The initial uptake of MoCl5 after the inhibitor butylphosphonic acid (100 Pa; a layer with a one-molecule gap in each cell wherever it stays) on a-WO3 (4.1 OH/nm², model of W native oxide) vs. a-SiO2 (4.1 OH/nm²) (precursor partial pressure 10 Pa) was studied in transition-state theory on HSE06-D3(BJ)//r2SCAN+rVV10 (no better than guessing on published processes) (remark: r2SCAN+rVV10 missed its lab check on sticking probabilities; first steps on ideal surfaces, not a film's selectivity; one patch of a glass that a learned potential made; the slab has a lower form; this approach missed its lab check on selectivity; uptake on oxidised W is rough), where its decades of uptake selectivity, oxidised W over SiO2, at 250 °C equals 0.0, its decades of uptake selectivity, oxidised W over SiO2, at 400 °C equals -0.2 and its decades of uptake selectivity, oxidised W over SiO2, at 550 °C equals -0.7.